crystal, symmetry, case, method, formation energy [eV per atom], measured
Nb4ReRu3, Im-3m, -, r2SCAN, -0.25, -
cubic intermetallic Ti6AgCd, Pm-3, -, r2SCAN, 0.02, -
Li2HfI6, P-31m, -, r2SCAN+rVV10, -1.20, -
monoclinic S1 Se3 Si1 Sr2, P21, -, r2SCAN+rVV10, -1.68, -
SrGa6Al2, P4/mmm, -, r2SCAN+rVV10, -0.15, -
tetragonal lithium magnesium titanium oxide (Li2MgTiO4), I-4, -, r2SCAN, -2.81, -
MoO3·H2O, Cmc21, -, r2SCAN+rVV10, -1.65, "H2MoO4 (P-1): formation enthalpy -256.9 kcal/mol (298 K, white form)"
trigonal barium nickel palladium oxide (Ba2NiPdO6), P-3m1, -, r2SCAN+U, -1.80, -
rhombohedral calcium lead fluoride (CaPbF6), R-3, -, r2SCAN, -2.91, -
Tl4(IO3)I3, Cm, -, r2SCAN+rVV10, -0.62, -
tetragonal cesium indium hydride (CsInH4), I41/amd, -, r2SCAN+rVV10, -0.15, -
rhombohedral Pd1 S2 Se2 Zr1, R-3m, treated as non-magnetic, r2SCAN+rVV10, -1.03, -